DFT results

crystal	symmetry	system	method	lowest optical phonon at the zone centre (negative if imaginary) [cm⁻¹]
CuAu-ordered GaP0.5As0.5	-	under biaxial strain of -2% in the (001) plane	GGA-PBEsol	79.73
tetragonal CrLuRh6	P4/mmm, No. 123	-	MACE-MPA-0 (machine-learned potential)	89.37
tetragonal C4H12F2CuN20	P4nc, No. 104	-	HSE06+D3(BJ)	40.04
tetragonal CuNi4Rh5	P4/mmm, No. 123	-	MACE-MPA-0 (machine-learned potential)	59.06